Q: What does r²SCAN give for K2TcH9 (space group P-62m)?
A: The enthalpy of formation is -0.28 eV per atom.